Computed values

Formula; Space group; Case; Functional; Result
monoclinic SrHBr₂; Pm; -; rSCAN; hole mass (harmonic mean over directions) 4.049 m_e
L10 PtMn; -; Ni_{Mn} center, 1 in every 16 substituted; SevenNet-l3i5 (machine-learned potential); substitution energy 1.1 eV